First-principles data

compound	symmetry	case	functional	result
CsPb	Pm-3m	-	DFT-PBE	formation energy per atom 0.14 eV/atom
CoLiSc2Si2	#189	spin-paired calculation	DFT (r2SCAN)	formation energy per atom -0.65 eV/atom
CoLi2O4Tc	#2	-	r2SCAN+U	largest atomic magnetic moment 2.59 μ_B; magnetic polarization J 0.47 T; energy gain of the FM state over the most stable alternative spin configuration -116 meV per magnetic atom
KI3 (potassium triiodide)	#38	-	DFT (r2SCAN)	density 3.45 g cm⁻³; energy relative to competing phases 30 meV atom⁻¹; E_coh per atom 2.00 eV/atom